Computed values

Si(001)-(2×1)-Cl surface, reaction SiH4(g) + Cl* → SiH3* + HCl(g) (exchange with a surface group; the two bonds swap partners) at a surface Ge atom next to Si, slab model with a 2.36 nm² lateral cell / r²SCAN+rVV10 (remark: other bonds change too) / bond distance of the new Si-Ge bond in the product state 2.39 Å